Calculated properties

isotropic Eliashberg theory in PBEsol predicts that Zn3Al in Pm-3m has a superconducting temperature by isotropic Eliashberg theory of 0.8 K. DFT (PBEsol) gives InMo₂Ti₃ in P4/mmm a logarithmic mean energy of the phonons that couple of 18.1 meV, a London penetration depth without defects of 52 nm, a coherence length without defects of 120 nm, a spread of the superconducting gap over the Fermi surface of 65 % and a product of λ and the phonons' mean square energy of 261 meV². DFT (PBEsol) gives Hg₆B₃O₁₀As in R3 a volume of 17 Å³/atom. r2SCAN meta-GGA predicts that K2Pb2Te3 in R3 has a magnetic moment of 0.0 μB/atom. DFT (PBEsol) gives boric oxide (B₂O₃) in P3₂ a theoretical band gap of 8.3 eV. In experiments on B2O3 (amorphous), the optical gap is 7.2 eV. r2SCAN meta-GGA predicts that ThPbTe in P4/nmm has a resistivity at 300 K of 14 μΩ cm. r2SCAN meta-GGA predicts that MoTlLiO₄ in R3 has a volume of 18 Å³/atom. r2SCAN meta-GGA gives Ca(SCN)2 in C2/c an electronic permittivity of 3.51, a lowest optical vibration at Γ of 80 cm⁻¹ and a highest vibration at Γ, with the longitudinal shift of 2127 cm⁻¹.